First-principles data

Within PBEsol with a finer k-mesh on r2SCAN+rVV10 geometries, a P4mm BaTiO₃(001) slab between two SrO-terminated SrRuO₃(001) electrodes held at the same potential (17 cation planes thick, ending in TiO2, cubic perovskite SrRuO3 strained to fit the film, abrupt single-domain model, with Hf in place of all the outermost cations at its top interface, polarized away from the top interface) (remark: the same calculation in HSE06 missed its lab check; a band edge may be pinned at the Fermi level) is found to have an electron barrier height for polarization directed away from the interface of 0.74 eV, an electron Schottky barrier height with polarization pointing toward the interface of 0.14 eV, a Φ_p (P pointing away from the interface) of 1.06 eV and a p-type Schottky barrier with polarisation pointing towards the interface of 1.66 eV. Within LDA on r2SCAN+rVV10 geometries, a shorted capacitor of wurtzite Al0.67Sc0.33N (0001) between Rh-ended RhAl(001) electrodes (8 cation planes thick, ordered alloy with zigzag chains of the rarer cation, CsCl-type RhAl strained to fit the film, abrupt single-domain model) (remark: the same calculation in HSE06 missed its lab check; the electrode is strained by up to 5.3%) is found to have an electron barrier height for polarization directed away from the interface of 1.52 eV, an electron Schottky barrier height with polarization pointing toward the interface of 0.66 eV, a Φ_p (P pointing away from the interface) of 1.00 eV and a p-type Schottky barrier with polarisation pointing towards the interface of 1.85 eV.